Calculated properties

formula; space group; method; result
Li3 Mg2 O6 Rh1; C2/m, #12; r2SCAN meta-GGA; "energy above hull 12 meV/atom; cohesive energy 4.61 eV/atom; density 4.10 g/cm³"
Cl6 Cs2 In1 Mn1; R-3m, #166; r²SCAN+U+rVV10; "energy above hull 53 meV/atom; density 3.66 g/cm³"